DFT results

1. V_O defect in amorphous InGaZnO4 generated with a cooling rate of 3 K/ps, averaged over 3 sites whose O site has 2 In and 1 Ga neighbours: HSE06 (remark: a learned potential made the glass; probably too shallow; leaves out levels buried in the valence band; some of its traps are shallow in r2SCAN, and may ionise in a larger cell) occupied Kohn–Sham defect level relative to the CBM, q = 0 -1.43 eV